Calculated properties

Task: estimate the r²SCAN+rVV10 result for Pnma CaTiO3(010) on Fd-3m MgIn2S4(100).
Answer: interfacial work of separation 0.710 J m-2, shortest interatomic distance across the interface 2.17 Å and interfacial dipole energy -1.11 eV